Simulation summary

Q: What does rVV10 give for PtS6F2 (C2/m) (on the lattice of NiS6F2)?
A: The theoretical Eg^dir is 1.432 eV.

Task: estimate the PET-OMat-S (machine-learned potential) result for Hf8Al3Pb (P422).
Answer: heat of formation -0.22 eV per atom